First-principles data

Within r2SCAN meta-GGA, Sc6GeAs2S3 (C2/m) is found to have a mean Sc Bader volume of 11.0 Å^3, a mean Ge Bader volume of 29.1 Å^3, a mean As Bader volume of 28.9 Å^3 and a mean S Bader volume of 26.1 Å^3.